Simulation summary

Q: What does TASK on r2SCAN geometries give for F-43m AlAs containing 6.8×10²⁰ cm⁻³ of C_As defects (3.12% of As sites) (neutral dopants arranged periodically, fixed undoped r2SCAN cell, without spin-orbit interaction) (remark: not checked against measurements)?
A: The computed undoped band-gap energy E<sub>g0</sub> is 2.452 eV.

Q: What does LAK on r2SCAN geometries give for c-BN:S (F-43m) with S_N on 6.25% of N sites, 5.3×10²¹ cm⁻³ (neutral dopants arranged periodically, fixed undoped r2SCAN cell, without spin-orbit interaction) (remark: not checked against measurements)?
A: The computed undoped band-gap energy E<sub>g0</sub> is 5.528 eV.

Q: What does HSE06 on r2SCAN geometries give for AlN (P63mc) at a doping level of 1.3×10²¹ cm⁻³ (2.78% substitution of Al by C) (neutral-dopant supercell, cell held at the pristine r2SCAN lattice, mirror-only site symmetry, spin-orbit coupling omitted) (remark: not checked against measurements)?
A: The computed undoped band-gap energy E<sub>g0</sub> is 5.582 eV and the computed lowest unoccupied minus highest occupied band energy in the doped supercell over the k-point set is 2.435 eV.

Q: What does HSE06 on r2SCAN geometries give for 3.0×10²¹ cm⁻³ Cd-doped SiC (polytype 4H, P63mc, Si-site dopant fraction 6.25%) (ordered array of neutral impurities on hexagonal (h) sites, 4 nearest-neighbor C, pure host's r2SCAN lattice, local symmetry 3m, spin-orbit coupling neglected) (remark: not checked against measurements)?
A: The computed undoped band-gap energy E<sub>g0</sub> is 3.137 eV.